When the dissociation of adsorbed CH3CH2CH2C into adsorbed CH3CH2CHC and H on Mo(110) is calculated with r2SCAN+rVV10//rev-vdW-DF2 (remark: not checked against measurements), the reaction energy with each species adsorbed separately is -0.26 eV. We ran RPBE//rev-vdW-DF2 on the reaction CCHOH* → CCHO* + H* on Ru(0001) (remark: not checked against measurements) and found that its reaction energy with each species adsorbed separately is 0.04 eV. When the reaction O-[C3H9Si]* + Ta(NMe2)5 → O-Ta(NMe2)4* + [C3H9Si]NMe2 (Ta(NMe2)5 = pentakis(dimethylamido)tantalum) at a full inhibitor layer of (dimethylamino)trimethylsilane (bound by SiMe3(NMe2) + H* → SiC3H9* + C2H7N; 2.8 per nm²), less one molecule per cell, on a-SiO2 with an OH site density of 4.1 sites/nm² (1.45 nm² supercell) is calculated with rev-vdW-DF2//r2SCAN+rVV10 (remark: not checked against measurements; one patch of a glass that a learned potential made; the slab has a lower form), the ΔE, separated reactants → adsorbed products is -0.33 eV and the E(separated products) − E(separated reactants) is 0.15 eV. When the reaction C2H5* + O* → CH3CH* + OH* on Rh(111) is calculated with rev-vdW-DF2 (remark: not checked against measurements), the reaction energy with each species adsorbed separately is -0.08 eV.